Simulation summary

Crystal, Space group, System, Theory, Remark, Result
wurtzite AlN, P63mc, "interstitial H next to interstitial N, charge -1, spin 1/2, about Cs symmetry, nucleus: Al with 4 N at 1.76 to 1.92 Å, 1.76 Å from the atom with the most spin", r2SCAN on HSE06 geometries, "this charge is never the stable one; the sign means little, as η is near 1", quadrupole coupling constant C_Q(²⁷Al) 9.27 MHz
compacted SiO2 glass, -, "reaction Si-O + H2O → Si-OH + H-O of one molecule with one Si-O bond, molecule alongside, prior to cleavage of one 1.62 Å bond chosen for its low-lying saddle point, between the attacked Si (bonded to 4 O) and the leaving O (bonded to 2 Si, angle at O 138°)", r2SCAN+rVV10, the glass is a bond-switching model, distance of the departing oxygen atom from the attacked silicon atom 1.70 Å; separation between the Si under attack and the incoming molecule's O 1.84 Å; distance between the attacking molecule's oxygen and the transferring hydrogen 0.99 Å; distance between the leaving O and the transferred H 2.43 Å
the gas-phase dissociative ionization e⁻ + Si(iPr)Cl3 → SiCl3 + iPr⁺ + 2 e⁻, -, -, PBE0-D3(BJ)//ωB97X-D3(BJ), not checked against measurements, thermodynamic threshold (T = 0 K) 10.91 eV
a 3-atom Ru cluster on Ir(111), -, "lowest form found, unreacted with the surface", PBEsol, the same calculation in r2SCAN+rVV10 missed its lab check; its magnetic state differs between methods, "island binding energy per atom with respect to well-separated adatoms (> 0 if bound) 0.64 eV; reaction energy for cluster(N) → cluster(N−1) + isolated adatom, all adsorbed 1.12 eV; energy per atom relative to the bulk metal 1.45 eV; E_b = (E_slab + n E_atom − E_cluster/slab)/n 6.31 eV"
adlayer of atomic Mo on Mo/N-terminated β-Mo2N(001), -, surface cell area 1.08 nm², RPBE//rev-vdW-DF2, not checked against measurements; the surface itself rearranges; lies above a mixture of thinner and denser layers in rev-vdW-DF2, "E_form per adsorbate (mean, 7.4 nm⁻², μ_Mo = bulk Mo) 1.03 eV"
MoH2Cp2 adsorbed on Si-terminated Mo5Si3(110), -, -, optB88-vdW//rev-vdW-DF2, the same calculation in rev-vdW-DF2 missed its lab check on binding energies, "harmonic ΔG_ads at 200 °C, 10 Pa -0.26 eV; harmonic ΔG_ads at 300 °C, 10 Pa 0.02 eV; harmonic ΔG_ads at 400 °C, 10 Pa 0.30 eV"
bixbyite In2O3, "Ia-3, No. 206", "O interstitial complexed with a Hf-on-In substitution, charge -1, on the In site with 6 O at 2.13 to 2.23 Å, atom: Hf with 7 O at 2.02 to 2.34 Å, part of the defect", PBEsol ΔSCF on r2SCAN geometries, "such values missed their lab check, which had only other elements; the frozen core may make Hf's shifts 10 to 20% too large", Hf 4f BE shift referenced to the hafnium-on-indium defect with charge +1 -1.02 eV
Zr–N bond scission in Zr(OH)3-NHZr(OH)3 (oxidized Zr nitride surface cluster) by aqueous HF in the presence of H3O⁺, -, "microsolvated by 3 additional H2O, c(preassociated etchant) = 1 mol/L, entering ligand first adds to the metal center", LC-ωPBE-D3(BJ)/SMD//B3LYP-D4, "this method missed its lab check; includes the metal's uptake of water; the metal may hold too few waters; forms with a further bridge, which can be much lower, were left out", "G_rel of the reactant complex (RC) at 25 °C, with the infinitely separated reactants set to zero -181.4 kJ/mol; ΔG of TS1 for Zr-F bond formation at 25 °C with respect to the separate reactants -166.1 kJ/mol; free energy at 25 °C of the intermediate with the bond unbroken and a new non-aqua ligand on the metal centre, relative to the isolated reactants -223.6 kJ/mol; Gibbs free energy change from the separated reactants to the product complex at 25 °C -286.5 kJ/mol"